First-principles data

Formula	Symmetry	Functional	Result
scandium indium sulfide (ScIn3S6)	R3	Boltzmann equation in r2SCAN	wave-like tunneling fraction of the lattice thermal conductivity at 300 K from the Boltzmann transport equation with r2SCAN 8.78 %; ratio of largest to smallest principal lattice thermal conductivity at 300 K from the phonon Boltzmann equation at the r²SCAN level 1.19; worst-direction phonon thermal conductivity k_ph at 300 K (Boltzmann transport, r2SCAN) 2.61 W m⁻¹ K⁻¹; mean relative phonon linewidth at 300 K (BTE, r2SCAN) 3.01 %; average lattice thermal conductivity at 300 K from the Boltzmann transport equation with r2SCAN 2.77 W m⁻¹ K⁻¹
Ba3AlP3	Cmce	Boltzmann equation in r2SCAN+rVV10	wave-like tunneling fraction of the lattice thermal conductivity at 300 K from the Boltzmann transport equation with r2SCAN 11.76 %; ratio of largest to smallest principal lattice thermal conductivity at 300 K from the phonon Boltzmann equation at the r²SCAN level 1.20; worst-direction phonon thermal conductivity k_ph at 300 K (Boltzmann transport, r2SCAN) 1.37 W m⁻¹ K⁻¹; mean relative phonon linewidth at 300 K (BTE, r2SCAN) 2.65 %; mean phonon thermal conductivity κ_ph at 300 K calculated using r2SCAN with van der Waals corrections 1.52 W m⁻¹ K⁻¹
In2SbP	I-42d	Boltzmann equation in r2SCAN	wave-like tunneling fraction of the lattice thermal conductivity at 300 K from the Boltzmann transport equation with r2SCAN 0.78 %; ratio of largest to smallest principal lattice thermal conductivity at 300 K from the phonon Boltzmann equation at the r²SCAN level 1.04; worst-direction phonon thermal conductivity k_ph at 300 K (Boltzmann transport, r2SCAN) 13.51 W m⁻¹ K⁻¹; mean relative phonon linewidth at 300 K (BTE, r2SCAN) 0.61 %; average lattice thermal conductivity at 300 K from the Boltzmann transport equation with r2SCAN 13.90 W m⁻¹ K⁻¹
cubic double perovskite barium zinc tungstate	-	Boltzmann equation in r2SCAN	wave-like tunneling fraction of the lattice thermal conductivity at 300 K from the Boltzmann transport equation with r2SCAN 7.12 %; ratio of largest to smallest principal lattice thermal conductivity at 300 K from the phonon Boltzmann equation at the r²SCAN level 1.00; κ_lat along the lowest-conductivity axis (T = 300 K, r²SCAN) 4.53 W m⁻¹ K⁻¹; mean relative phonon linewidth at 300 K (BTE, r2SCAN) 2.24 %; average lattice thermal conductivity at 300 K from the Boltzmann transport equation with r2SCAN 4.53 W m⁻¹ K⁻¹
Ga2GeO5	Pnnm	Boltzmann equation in r2SCAN	wave-like tunneling fraction of the lattice thermal conductivity at 300 K from the Boltzmann transport equation with r2SCAN 18.44 %; maximum-to-minimum directional phonon thermal conductivity ratio at 300 K from the r²SCAN functional 1.45; κ_lat along the lowest-conductivity axis (T = 300 K, r²SCAN) 2.51 W m⁻¹ K⁻¹; average frequency-normalised phonon broadening at 300 K at the r2SCAN level 3.4 %; average lattice thermal conductivity at 300 K from the Boltzmann transport equation with r2SCAN 3.19 W m⁻¹ K⁻¹
magnesium cadmium selenide (MgCdSe2)	P-4m2	Boltzmann equation in r2SCAN+rVV10	wave-like tunneling fraction of the lattice thermal conductivity at 300 K from the Boltzmann transport equation with r2SCAN 0.95 %; ratio of largest to smallest principal lattice thermal conductivity at 300 K from the phonon Boltzmann equation at the r²SCAN level 1.20; worst-direction phonon thermal conductivity k_ph at 300 K (Boltzmann transport, r2SCAN) 6.00 W m⁻¹ K⁻¹; mean relative phonon linewidth at 300 K (BTE, r2SCAN) 1.24 %; average lattice thermal conductivity at 300 K from the Boltzmann transport equation with r2SCAN 6.81 W m⁻¹ K⁻¹
warwickite-type BGaMgO4	-	Boltzmann equation in r2SCAN	wave-like tunneling fraction of the lattice thermal conductivity at 300 K from the Boltzmann transport equation with r2SCAN 6.05 %; ratio of largest to smallest principal lattice thermal conductivity at 300 K from the phonon Boltzmann equation at the r²SCAN level 1.64; worst-direction phonon thermal conductivity k_ph at 300 K (Boltzmann transport, r2SCAN) 6.31 W m⁻¹ K⁻¹; mean relative phonon linewidth at 300 K (BTE, r2SCAN) 1.90 %; average lattice thermal conductivity at 300 K from the Boltzmann transport equation with r2SCAN 7.98 W m⁻¹ K⁻¹
cesium samarium cadmium selenide (CsSmCdSe3)	Cmcm	Boltzmann equation in r2SCAN	wave-like tunneling fraction of the lattice thermal conductivity at 300 K from the Boltzmann transport equation with r2SCAN 8.56 %; ratio of largest to smallest principal lattice thermal conductivity at 300 K from the phonon Boltzmann equation at the r²SCAN level 4.00; worst-direction phonon thermal conductivity k_ph at 300 K (Boltzmann transport, r2SCAN) 0.39 W m⁻¹ K⁻¹; mean relative phonon linewidth at 300 K (BTE, r2SCAN) 2.59 %; r2SCAN direction-averaged lattice thermal conductivity κ_L at 300 K 1 W m⁻¹ K⁻¹
half-Heusler BiDyNi	-	Boltzmann equation in r2SCAN	wave-like tunneling fraction of the lattice thermal conductivity at 300 K from the Boltzmann transport equation with r2SCAN 0.69 %; ratio of largest to smallest principal lattice thermal conductivity at 300 K from the phonon Boltzmann equation at the r²SCAN level 1.00; worst-direction phonon thermal conductivity k_ph at 300 K (Boltzmann transport, r2SCAN) 10.48 W m⁻¹ K⁻¹; mean relative phonon linewidth at 300 K (BTE, r2SCAN) 0.75 %; r2SCAN direction-averaged lattice thermal conductivity κ_L at 300 K 10.5 W m⁻¹ K⁻¹
lithium strontium antimonide (LiSrSb)	Pnma	Boltzmann equation in r2SCAN+rVV10	wave-like tunneling fraction of the lattice thermal conductivity at 300 K from the Boltzmann transport equation with r2SCAN 3.19 %; ratio of largest to smallest principal lattice thermal conductivity at 300 K from the phonon Boltzmann equation at the r²SCAN level 1.61; worst-direction phonon thermal conductivity k_ph at 300 K (Boltzmann transport, r2SCAN) 2.70 W m⁻¹ K⁻¹; mean relative phonon linewidth at 300 K (BTE, r2SCAN) 1.90 %; mean phonon thermal conductivity κ_ph at 300 K calculated using r2SCAN with van der Waals corrections 3.46 W m⁻¹ K⁻¹
thallium mercury tin telluride (Tl2HgSnTe4)	I-42m	Boltzmann equation in r2SCAN+rVV10	wave-like tunneling fraction of the lattice thermal conductivity at 300 K from the Boltzmann transport equation with r2SCAN 22.32 %; ratio of largest to smallest principal lattice thermal conductivity at 300 K from the phonon Boltzmann equation at the r²SCAN level 1.83; worst-direction phonon thermal conductivity k_ph at 300 K (Boltzmann transport, r2SCAN) 0.24 W m⁻¹ K⁻¹; mean relative phonon linewidth at 300 K (BTE, r2SCAN) 7.91 %; average lattice thermal conductivity at 300 K from the Boltzmann transport equation with r2SCAN 0.30 W m⁻¹ K⁻¹
PrGaO3	Pnma	Boltzmann equation in r2SCAN	wave-like tunneling fraction of the lattice thermal conductivity at 300 K from the Boltzmann transport equation with r2SCAN 9.46 %; ratio of largest to smallest principal lattice thermal conductivity at 300 K from the phonon Boltzmann equation at the r²SCAN level 1.29; worst-direction phonon thermal conductivity k_ph at 300 K (Boltzmann transport, r2SCAN) 5.08 W m⁻¹ K⁻¹; mean relative phonon linewidth at 300 K (BTE, r2SCAN) 2.68 %; r2SCAN direction-averaged lattice thermal conductivity κ_L at 300 K 5.8 W m⁻¹ K⁻¹